Cs5NiAs2 (P-3m1); r²SCAN; net spin moment: 0.0 μ_B/atom
rhombohedral CaUO4; r²SCAN; ρ_calc: 7.44 g/cm^3; energy above the convex hull of competing phases: -122 meV atom⁻¹; crystal binding energy relative to isolated atoms: 6.63 eV/atom; vs expt.: density = 7.45 g/cm³
ordered PtSb0.5As1.5 (P21, No. 4); r²SCAN+rVV10; formation energy: -0.5 eV/atom
LiZnTlGeP4 (I-4, No. 82); r²SCAN; formation energy: -0.2 eV/atom